Calculated properties

Task: estimate the HSE06 on r2SCAN+rVV10 geometries result for polar orthorhombic (Pca21) ZrO2 with Mg on 3.12% of the cation sites and compensating vacancies on 1.56% of the O sites ((111) film at +3% biaxial strain, one quasi-random Zr31MgO63 cell, uniform polarization reversal with the polar and spacer layers swapping roles) (remark: the polar phase is strongly distorted).
Answer: calculated band gap (at the transition state) 5.33 eV

Q: What does a mean-field microkinetic model on rev-vdW-DF2 (worse than guessing on published processes) give for thermal ALD of RhAl on Al/Rh-terminated RhAl(110) from [RhCl(PF3)2]2, then Al(CH3CH(CH2)CH3)3 (doses: 10 Pa for 2 s then 100 Pa for 10 s, with 5 s purges) (remark: this model missed its lab check; growth from the precursor alone may be false; saturation is unsure, as dense layers rebuild the surface; self-limited growth, with solid C favoured; the cycles swing, perhaps falsely, and their mean is taken)?
A: The net areal density of Al atoms added per cycle at 100 °C is 0.93 atoms/nm² and the net areal density of Rh atoms added per cycle at 100 °C is 1.1 atoms/nm².

Q: What does DFT-r2SCAN give for Ga on Hf's site in HfZrO4 (Pc) (net spin 1 μB at charge 0 and 0 μB at charge -1) (remark: the same atoms are lower as another defect; such barriers missed their lab check, and real ones can be far lower)?
A: The classical thermal barrier for electron capture from the 1D configuration-coordinate model, starting charge state 0 is 1.82 eV.

Task: estimate the r2SCAN+rVV10 result for the ligand transfer F* + BCl3 → Cl* + BFCl2, which hands Cl to the added Hf atom (originally bonded to 6 F) on HfF4(100) + 1 HfF4 unit (lateral cell area of 1.52 nm²).
Answer: length of the newly formed Cl-Hf bond in the product 2.31 Å